Computed values

formula	symmetry	case	method	remark	result	measured
ScAl3N4	R3m	-2.25% biaxial strain in the (11-20) plane, other dimensions held	r²SCAN	doubtful	hole mass (harmonic mean over directions) 1.082 m_e	-
Cs2InCl5	P4/mmm, tetragonal	uniaxial strain ∥ [100]: +1%	PBEsol	doubtful	hole mass (harmonic mean over directions) 1.615 m_e	-
CSe2	P42/mnm, tetragonal	under 4 GPa pressure	r²SCAN	doubtful	hole mass (harmonic mean over directions) 0.523 m_e	-
K2PtBr6	P4/mnc, tetragonal	biaxially strained by +1.5% in the (001) plane	PBEsol	doubtful	hole mass (harmonic mean over directions) 1.096 m_e	-
C20H18	C2, monoclinic	biaxially strained by +3.6% in the (001) plane	rVV10	-	hole mass (harmonic mean over directions) 3.147 m_e; energy relative to the unstrained cell 0.679 meV/atom; mean in-plane stress, positive in tension 0.309 GPa	-
InTaO4	P1, triclinic	-	PBEsol	doubtful	hole mass (harmonic mean over directions) 6.106 m_e	-
C6HF2N3O6	C2, monoclinic	under 1.5 GPa pressure	TASK	doubtful	hole mass (harmonic mean over directions) 3.510 m_e	-
scheelite SrWO4	I41/a, tetragonal	-	vdW-DF	-	hole mass (harmonic mean over directions) 3.048 m_e	-
MgZn4O5	Immm, orthorhombic	biaxially strained by -1% in the (001) plane	PBEsol	-	hole mass (harmonic mean over directions) 0.999 m_e; energy relative to the unstrained cell 2.069 meV/atom; mean in-plane stress, positive in tension -3.202 GPa	-
C16H8S3	P212121, orthorhombic	-	LDA	-	hole mass (harmonic mean over directions) 3.529 m_e	-
CsZnP	P-6m2, hexagonal	-	PBEsol+D3(BJ)	-	hole mass (harmonic mean over directions) 0.250 m_e	-
AuAlSnSe4	I-4, tetragonal	-	TASK	-	hole mass (harmonic mean over directions) 0.400 m_e	-
Sc2GeO5	C2/c, monoclinic	+2% strain along [010], no Poisson relaxation	PBEsol	doubtful	hole mass (harmonic mean over directions) 2.763 m_e	-
PbNb6O16	Amm2, orthorhombic	-	r2SCAN+rVV10	doubtful	hole mass (harmonic mean over directions) 1.929 m_e	-
MgZrIrIn	F-43m	-	r²SCAN	-	hole mass (harmonic mean over directions) 0.543 m_e; shear modulus (Hill average) 54.35 GPa; Young's modulus (Hill average) 144.4 GPa; elastic constant C11 170.4 GPa; elastic constant C12 124.8 GPa	-
Pb4SnSe2Te3	I4mm	-	mTASK	-	hole mass (harmonic mean over directions) 0.147 m_e	-
MgLi2PbS4	I-42m, tetragonal	-	PBEsol	-	hole mass (harmonic mean over directions) 0.613 m_e; shear modulus (Hill average) 14.49 GPa; Young's modulus (Hill average) 38.65 GPa; elastic constant C11 52.44 GPa; elastic constant C12 38.90 GPa	-
TiCl2	Fmm2, orthorhombic	biaxially strained by -0.5% in the (010) plane	rVV10	doubtful	hole mass (harmonic mean over directions) 0.972 m_e	-
AgAlGeO4	I-4, tetragonal	biaxially strained by -1.2% in the (001) plane	HLE17	doubtful	hole mass (harmonic mean over directions) 4.182 m_e	-
MgCd4Se2Te3	R3m, rhombohedral	-	PBEsol	-	hole mass (harmonic mean over directions) 0.192 m_e	-
Li2MgBeN2	R3m	-	mTASK	-	hole mass (harmonic mean over directions) 0.861 m_e	-
C2H4N2Se2	P21/c	on the lattice of C2H4N2S2	r²SCAN	doubtful	hole mass (harmonic mean over directions) 1.967 m_e	-
PbMg5S4Se2	P3m1, trigonal	-	r²SCAN	doubtful	hole mass (harmonic mean over directions) 3.237 m_e	-
Cs2SiH6	Fm-3m	+1% uniaxial strain along [001]	LDA	doubtful	hole mass (harmonic mean over directions) 1.486 m_e	-
HgZn4S2Se3	R3m, rhombohedral	-	r²SCAN	-	hole mass (harmonic mean over directions) 0.336 m_e	-
InCuS2	R-3m, rhombohedral	-	r²SCAN	doubtful	hole mass (harmonic mean over directions) 0.756 m_e	InCuS2 (roquesite, I-42d): hole mass 1.3 m_e (Hall effect)
SrZrSe3	Pnma, orthorhombic	+1% strain along [001], no Poisson relaxation	r²SCAN	-	hole mass (harmonic mean over directions) 0.408 m_e; energy relative to the unstrained cell 0.604 meV/atom; uniaxial stress, positive in tension 0.830 GPa	-
NaIn2Br3	Immm, orthorhombic	-	LAK	-	hole mass (harmonic mean over directions) 0.668 m_e	-
RbNaCdTe2	Cm, monoclinic	-	BLYP	doubtful	hole mass (harmonic mean over directions) 0.570 m_e	-
ZnSc2SnO6	R3, rhombohedral	-	PBEsol	-	hole mass (harmonic mean over directions) 1.832 m_e; shear modulus (Hill average) 64.23 GPa; Young's modulus (Hill average) 171.1 GPa; elastic constant C11 286.1 GPa; elastic constant C12 152.6 GPa	-
RbSeO2F	P21/m, monoclinic	-	PBEsol	-	hole mass (harmonic mean over directions) 3.643 m_e	-
NaAg3HfTe4	P-43m, cubic	uniaxial strain ∥ [001]: +0.8%	r²SCAN	-	hole mass (harmonic mean over directions) 0.511 m_e; energy relative to the unstrained cell 0.177 meV/atom; uniaxial stress, positive in tension 0.224 GPa	-